DFT results

HSE06@PBE gives the (010) surface of AgGaSeTe in Cc (8.6 Å film) a calculated E_g (direct) of 2.084 eV.

HSE06@PBE gives Mo2SeS3 in Cm a calculated E_g (direct) of 1.911 eV.

When bulk GaAs (F-43m) is measured, the band gap is 1.42 eV (300 K). DFT (PBEsol) gives the (11-20) surface of wurtzite GaAs in P63mc (4.0 Å film) a calculated E_g (direct) of 1.742 eV.

HSE06 hybrid DFT predicts that a (110) film of KCl (about 8 Å thick, with Rb for the outermost K) has a calculated E_g (direct) of 5.224 eV.